First-principles data

1. Rb1 Se6 Zr2 [Immm]: r2SCAN+rVV10 distance between nearest selenium atoms 2.65 Å, first-neighbor distance r(Zr–Se) 2.74 Å, first-neighbor distance r(Rb–Se) 3.49 Å
2. Ba20Ga5Rh7O44 [Pm]: r²SCAN first-neighbor distance r(Ga–O) 1.80 Å, first-neighbor distance r(Rh–O) 1.89 Å, first-neighbor distance r(Ba–O) 2.47 Å
3. In5 Sc1 [Cmmm]: r²SCAN first-neighbor distance r(Sc–In) 3.13 Å, distance between nearest indium atoms 3.14 Å
4. Li2 S2 Se1 U1 [C2/m]: r²SCAN first-neighbor distance r(Li–S) 2.65 Å, first-neighbor distance r(Li–Se) 2.69 Å, first-neighbor distance r(U–S) 2.69 Å